When layered hexagonal (held flat) GaN with Be on 25% of the cation sites and Sn on 25% of the cation sites (stress-free, one quasi-random Ga24Be12Sn12N48 cell) is calculated with LDA (remark: not checked against measurements), the E − E<sub>wz</sub> is 356.5 meV per formula unit.
When rock-salt Al<sub>0.67</sub>Sc<sub>0.33</sub>N co-doped with 8.33 at.% Zn and 8.33 at.% Ti (cation basis) (stress-free, one quasi-random Al24Sc16Ti4Zn4N48 cell) is calculated with r2SCAN+rVV10 (remark: this method missed its lab check), the E − E<sub>wz</sub> is 51.4 meV per formula unit.